Simulation summary

r2SCAN+rVV10 run on Cs₂ZnSnTe₄ (I4̄2m) finished: shear modulus G = 11 GPa, Young modulus = 29 GPa
hybrid DFT (HSE06) run on orthorhombic perovskite praseodymium indate finished: cell volume per atom = 13.8 Å³/atom
r2SCAN+rVV10, with faces that a learned potential relaxed and DFT didn't run on Sc₇SbSe₅ (Cmcm) finished: E_f (5 nm NP, from slabs relaxed by MLIP, not DFT) = -1.445 eV atom⁻¹
DFT (r2SCAN) run on TiNbSbO₆ (P1) finished: cell volume per atom = 13.3 Å³/atom